crystal & space group & method & result \\
\hline
SrCO3 & No. 11 & DFT-r2SCAN & effective electron mass in the b direction 0.92 m0; electron effective mass me* at 6° from the (001) normal 0.96 m0; effective electron mass at 6° to the a direction 7.2 m0 \\
Sr5Al2F16 & No. 68 & DFT-r2SCAN & effective mass of electrons along the crystallographic a axis 0.56 m0; me*[001] 0.58 m0; effective electron mass in the b direction 0.62 m0 \\
SrTeS3 & No. 62 & r2SCAN+rVV10 & effective electron mass in the b direction 0.43 m0; me*[001] 0.92 m0; effective mass of electrons along the crystallographic a axis 3.0 m0 \\
Y3Ti3O8Se2 & No. 11 & r2SCAN+U & effective electron mass in the b direction 0.84 m0; effective mass of electrons along the crystallographic a axis 2.6 m0; effective mass of electrons along the ab-plane normal 42 m0 \\
BaY3F11 & No. 51 & DFT-r2SCAN & effective electron mass in the b direction 0.63 m0; effective mass of electrons along the crystallographic a axis 0.67 m0; me*[001] 0.77 m0 \\
CuAlF5 & No. 71 & DFT-r2SCAN & me*[001] 9.9 m0; effective electron mass in the b direction 13 m0; effective mass of electrons along the crystallographic a axis 30 m0 \\
C4H2Cl2N2S & No. 14 & r2SCAN+rVV10 & electron effective mass me* at 13° to [101] 5.9 m0; effective electron mass at 27° to the a direction 8.7 m0; effective electron mass in the b direction 9.5 m0 \\
CrPSe3 & No. 62 & r2SCAN+rVV10 & effective electron mass in the b direction 0.15 m0; effective mass of electrons along the crystallographic a axis 2.2 m0; me*[001] 3.2 m0 \\
Li2CuPdCl6 & P1 & DFT-r2SCAN & electron effective mass in a direction tilted 22 degrees from the c axis 3.9 m0; electron effective mass me* at 17° to [1−10] 4.2 m0; electron effective mass me* at 25° to [11−1] 11 m0 \\
Sr2TmBiO6 & No. 148 & DFT-r2SCAN & me* in the ab plane 0.57 m0; me*[001] 0.51 m0 \\
BaMnUO6 & No. 149 & r2SCAN+U & me* in the ab plane 10 m0; me*[001] 10 m0 \\
FrMnHP3O10 & No. 5 & r2SCAN+U & effective mass of electrons along the crystallographic a axis 0.58 m0; effective electron mass in the b direction 0.58 m0 \\